Simulation summary

crystal & case & functional & remark & ΔEB(O 1s, initial state) with respect to the pristine-film O average [eV] & initial-state O 1s core-level binding energy shift relative to the same atom in the defect-free structure [eV] \\
\hline
low-density amorphous InGaZnO4 (5.53 g/cm³) & O atom (bonded to 1 Ga and 3 Zn; 3.52 Å from the defect) at interstitial H (charge +1; as a hydroxyl; nearest metals Zn at 2.5 Å, Ga at 2.5 Å, Zn at 2.5 Å, Ga at 2.7 Å and Zn at 3.0 Å) & DFT (r2SCAN) & not checked against measurements; a learned potential made the glass; without the cell's charged background, about 0.2 eV higher per unit of positive charge; with the core hole its sign may differ & 0.69 & 0.03 \\